Calculated properties

[r2SCAN] YAl3N4 in Cm, Re on Al's site, an ordered alloy, on the 2a site with 4 N neighbours at a mean 1.96 Å: shortest Re–N separation, defect charge +4 = 1.81 Å, off-center displacement of Re (charge state +4) = 0.08 Å, shortest Re–N separation, defect charge +3 = 1.83 Å, off-center displacement of Re (charge state +3) = 0.08 Å, shortest Re–N separation, defect charge +2 = 1.85 Å, off-center displacement of Re (charge state +2) = 0.10 Å